Computed values

formula, symmetry, method, formation energy [eV per atom]
WTe7O24, R-3, DFT (r2SCAN), -1.10
CsNdCuTe3, "Cmcm, orthorhombic", r2SCAN+rVV10, -1.09
MgPtH2, "R-3m, rhombohedral", DFT (r2SCAN), -0.41
Cu5Zn4Al, "P-3m1, trigonal", DFT (r2SCAN), -0.12
LiSc2O3, "C2/m, monoclinic", DFT (r2SCAN), -3.15
CaIn4Sn4, "I4/mmm, tetragonal", DFT (r2SCAN), -0.07
Ag2PtRh6Ir3Sb9Te15, "P3, trigonal", r2SCAN+rVV10, -0.43
LiMg6InO8, "Fm-3m, cubic", r2SCANh, -2.70